Simulation summary

## Y6Ga2N (Fm-3m)
MACE-MPA-0 (machine-learned potential) results
remark: without LO-TO splitting
highest phonon wavenumber at q = 0 (without LO–TO splitting): 346 cm⁻¹

## LaAu3As2 (C2/m)
PET-OMAD-S (machine-learned potential) results
volume per atom: 20.9 Å^3/atom

## Cd2FeSeTe2 (#12), at the lattice parameters of FeGe2SeTe2
PBEsol results
remark: doubtful: the cell's symmetry or starting geometry may have kept it from a lower structure
mean nearest-neighbor separation: 2.690 Å
⟨d_NN⟩ (Cd site, 6-fold coordination): 2.875 Å

## Mo4Re (I4/m)
r²SCAN results
mass per unit volume: 12.21 g/cm^3
mean nearest-neighbor separation: 2.700 Å
a: 7.025 Å
length of lattice vector c: 3.142 Å
⟨d_NN⟩ (Re site, 8-fold coordination): 2.726 Å